First-principles data

| formula | system | functional | mean internuclear distance r of the bonds taking part in the stretch [Å] |
|---|---|---|---|
| α-cristobalite SiO2(101) surface with 4.9 single silanol groups per nm² | band of the O-H stretch of weakly hydrogen-bonded OH bonded to Si (the higher in wavenumber of 2 such; 2 modes per cell) at the reacting site before the step Hf-O-H* + ZrCl4 → Hf-O-ZrCl3* + HCl (earlier: HfCl4 binds at O-H and loses Cl as HCl, then H2O replaces the grafted group's Cl with OH, releasing HCl (three times)), cell covering 1.6 square nanometres | rev-vdW-DF2 | 0.976 |